We ran DFT (PBE) on Ta2OsB2 (P4/mnc) (no spin) and found that its crystal density is 15.86 g/cm³, its atomization energy per atom is 8.08 eV atom⁻¹ and its density of states at the Fermi energy is 0.41 per eV per atom.